Cr on top of diamond(100)
functional: r²SCAN
specific interface energy γi: 3.97 J m⁻²

Al on top of Ga₂AsSb(110)
functional: r²SCAN
specific interface energy γi: 0.77 J m⁻²